DFT results

Q: What does revTPSS give for MoPt (Pmma)?
A: The average volume per atom is 14.9 Å3/atom.

Task: estimate the r²SCAN+rVV10 result for α-ScO(OH) (Pnma).
Answer: average volume per atom 9.8 Å3/atom

Task: estimate the r²SCAN+rVV10 result for AgMg<sub>2</sub>InTe<sub>4</sub> (I-42m).
Answer: average volume per atom 33.4 Å3/atom

Task: estimate the r2SCAN result for Ti<sub>5</sub>MoN<sub>6</sub> (C2/m).
Answer: average volume per atom 9.6 Å3/atom